Simulation summary

Ni3In4Sn in P4mm, No. 99, +1.5% strain applied along the [110] axis
functional: r2SCAN
remark: doubtful
density of states within about 0.2 eV of the Fermi energy: 0.467 states/eV per atom

Ta4VMn5 in P4/mmm, No. 123, under biaxial strain of +2% in the (001) plane
functional: LDA
density of states within about 0.2 eV of the Fermi energy: 0.365 states/eV per atom

Hf2CN in C2/m
functional: PBEsol
density of states within about 0.2 eV of the Fermi energy: 0.219 states/eV per atom

TaNbW6 in P4/mmm, No. 123, under biaxial strain of +2% in the (001) plane
functional: r2SCAN
remark: doubtful: the k-mesh, or the interpolation on it, may be too coarse
density of states within about 0.2 eV of the Fermi energy: 0.361 states/eV per atom

AlB2-type TiB2, [1-100]–[11-20] shear strain: +1.12%
functional: rVV10
density of states within about 0.2 eV of the Fermi energy: 0.138 states/eV per atom
elastic strain energy: 0.973 meV per atom
shearing stress (τ): 3.238 GPa

Sc2AuTl in P4/mmm
functional: r2SCAN
density of states within about 0.2 eV of the Fermi energy: 0.717 states/eV per atom
Fermi-surface average of v_F: 3.871 10⁵ m/s
arithmetic mean of the Voigt and Reuss shear moduli: 33.67 GPa
Young's modulus (Voigt–Reuss–Hill average): 89.64 GPa
c11: 123.5 GPa
c12: 67.78 GPa

Ti5Ni3 in Im-3m, No. 229
functional: WC
density of states within about 0.2 eV of the Fermi energy: 1.666 states/eV per atom

HgSc2Zr in P4/mmm, No. 123
functional: BEEF-vdW
density of states within about 0.2 eV of the Fermi energy: 1.068 states/eV per atom
Fermi-surface average of v_F: 2.426 10⁵ m/s